[HSE06-D3(BJ)//r2SCAN+rVV10] hydroxylated α-cristobalite SiO₂(101) with 4.9 single silanols per nm², reaction O-Si(OEt)3* + O3 → O-Si(OEt)2(OCHMe-OOOH)* (oxidant's insertion; following O-H* + Si(OEt)4 → O-Si(OEt)3* + EtOH; the grafted Si is bonded to one O of the surface), cell cross-section 1.63 nm² parallel to the surface (remark: not checked against measurements; one determinant describes ozone poorly): activation barrier (from the adsorbed state) = 0.66 eV, transition-state energy (relative to the separated reactants) = 0.42 eV, reverse barrier = 2.96 eV, overall barrier (largest rise from any state to a later one) = 0.66 eV
[HSE06-D3(BJ)//r2SCAN+rVV10] Si(100) 2×1 with both atoms of every dimer bearing one F, etch step (*Si)SiF3 + Br(g) → *Si• + SiBrF3(g) (Br• breaking the last Si-Si back bond; once the site has reacted with 2 F2), simulation cell with a 1.18 nm² cross-section parallel to the surface (remark: this method missed its lab check on barriers; a barrierless path may exist; its electronic state is in doubt; semilocal DFT tends to lower or remove radicals' barriers): activation barrier (from the adsorbed state) = 0.57 eV, reverse barrier (from the adsorbed products) = 2.59 eV, overall barrier (largest rise from any state to a later one, desorption included) = 0.57 eV